Simulation summary

[PBEsol] otherwise H-passivated (110) surface of Si, band of the bend of SiH bonded to three Si (4 modes per cell) beside the reacting site before the step SiH3CH3(g) → SiH3* + CH3* (at two bonded surface atoms (bare Si and bare Si)), 1.3 nm² cell (remark: not checked against measurements; rough, from few k-points): I_IR per cell (in-plane, x + y) = 1100 km/mol
[PBEsol] Q³ α-cristobalite SiO2(101) surface (4.9 SiOH nm⁻²), band of the C-C stretch of CH bonded to two C and Ru (mixed with the bend of CH bonded to two C and Ru; the higher in wavenumber of 2 such; 2 modes per cell) at the reacting site after the step O-H* + RuCp2 → O-Ru(C5H5)* + CpH, 1.6 nm² cell (remark: not checked against measurements; the product may have lower forms): IR intensity per cell with the field normal to the surface = 0.4 km/mol
[PBEsol] β-Si3N4(0001) functionalized with NH2 at 6.0/nm² and NH at 6.0/nm², band of the scissor of NH2 bonded to Hf and Si (2 modes per cell) at the reacting site after the step N-H* + N-HfCl3* → (N)2HfCl2* + HCl (earlier: HfCl4 binds at N-H and loses Cl as HCl), 1.5 nm² cell (remark: not checked against measurements; another conformer than in r2SCAN+rVV10; the product may have lower forms): IR intensity per cell with the field normal to the surface = 20 km/mol
[PBEsol] amorphous InGaZnO4 with a surface OH density of 6.9 nm⁻², band of the O-H stretch of OH bonded to Ga (one mode per cell) at the reacting site before the step O-H* + O-SiH3* → (O)2SiH2* + H2 (earlier: SiH3(NiPr2) binds at O-H and loses NiPr2 as HNiPr2), 1.2 nm² cell (remark: not checked against measurements; one small patch, and a learned potential made the glass): IR intensity per cell with the field normal to the surface = 4.3 km/mol